With HSE, we obtain for a neutral H vacancy in NaAlH4 [I41/a] (60-atom cell, from the pure elements) (remark: doubtful: it includes the strain energy of another functional's geometry) a ΔE$_f$ of 1.41 eV.
Calculations on Hf$_2$Ti$_2$C$_3$N [#166] with r²SCAN yield a mean atomic volume of 11.2 A^3/atom.
Calculations on Co$_3$In$_2$O$_8$(110) [#12] (thickness t = 4.9 Å) with GGA-PBEsol yield a total magnetic moment per atom of 0.38 Bohr magnetons per atom.
Calculations on a Ti atom occupying a Lu lattice site (Ti$_{Lu}$) in LuO$_2$ [#12] (1 of 8 replaced) with SCAN+rVV10 yield a net spin magnetisation per cell of 1 μB and a largest on-site spin moment of 0.248 μB.
With GGA-PBEsol, we obtain for ordered Sn$_{0.5}$Ge$_{0.5}$(10$\bar{1}$1) [#194] (10.9 Å film with H-terminated surfaces) an E$_{surf}$ with the bulk solid and H$_2$ molecules as reference states of 0.408 J m-2.
Calculations on a neutral Ag-on-Cu antisite (site 2 of 3) in AgCu3Zn4 [P4/mmm] (32-atom cell, from the pure elements) with GGA-PBEsol yield a ΔE$_f$ of 0.07 eV.
With GGA-PBEsol, we obtain for Pt$_{10}$CdSbSi$_2$ [#139] an incompressibility of 226 GPa.
Calculations on a Sn atom occupying an In lattice site (Sn$_{In}$) (6-fold site) in Ni$_2$AgIn [#164] (1 of 9 replaced) with GGA-PBEsol yield an energy of substitution of -0.56 eV.
With MGGAC, we obtain for ordered InP$_{0.5}$As$_{0.5}$(100) [#31] (thickness t = 10.6 Å) an ionization potential (IP) of 5.64 eV.
Calculations on NpO$_2$(110) [#225] (thickness t = 3.8 Å) with r²SCAN yield a total magnetic moment per atom of 1.00 Bohr magnetons per atom.
Calculations on PtSnS(100) [#29] (thickness t = 15.3 Å) with GGA-PBEsol yield a surface energy per unit area of 1.17 J m-2.
Calculations on hexagonal CsVCl$_3$(11$\bar{2}$0) (thickness t = 7.2 Å) with HSE (remark: not the ground state) yield a surface energy per unit area of 0.15 J m-2.
Calculations on Ta$_3$MoS$_7$Se [#160] with rVV10 yield an electronic density of states near the Fermi level (within about 0.4 eV) of 0.530 states/eV per atom.
With HSE, we obtain for a neutral Cu vacancy in AgCuNiSn [P21/m] (32-atom cell, from the pure elements) (remark: doubtful: it includes the strain energy of another functional's geometry) a ΔE$_f$ of 0.21 eV.
Calculations on Sr$_4$PbS$_5$ [#139] with GGA-PBEsol yield a lowest q = 0 optical phonon frequency ν$_{opt}$ (minus sign if imaginary) of 39.11 cm⁻¹.
Calculations on the (101) surface of V5Cr4Zn [P4/mmm] (11.4 Å film) with LDA yield an electron work function of 3.91 eV.